Calculated properties

formula	case	theory	remark	result
asymmetric Σ9 (771)/(-5-57) grain boundary with tilt axis [1-10] in face-centered cubic gold	-	r2SCAN	a lower structure may exist; may depend on the cell's size	radius of the largest empty sphere, measured to the nearest atom center 2.29 Å
monoclinic HfO2(-111) hydroxylated to 2.3 bridged and 2.3 terminal OH groups/nm²	O atom (bonded to C, and to Hf of the surface; O-C 1.28 Å, O-surface Hf 2.22 Å) of intact adsorbed W(CO)6, adsorbed at an areal density of 0.76/nm²	HSE06 ΔSCF on r2SCAN+rVV10 geometries	its lab check passed, but had no case like this; a bond of the surface opens	binding energy Eb of the oxygen 1s level with respect to the vacuum level of the surface without adsorbates (calibrated to one measured line) 536.51 eV; O 1s binding energy shift relative to the substrate peak 1.32 eV